DFT results

Compound; Space group; Method; Remark; Energy of mixing from Pt2Te3 and Pd2Te3 in the R-3m structure [meV/atom]
monoclinic Pt₃Pd₅Te₁₂; Pm; r²SCAN; doubtful: it includes the strain energy of another functional's geometry; 11.10